Simulation summary

compound & space group & method & volume [Å³ per atom] \\
\hline
Al$_{10}$TaW & #149 & EAM (force field) & 17 \\